Computed values

chalcopyrite-type BeSiP2, (110) surface; DFT (r2SCAN); surface energy 1.21 J/m2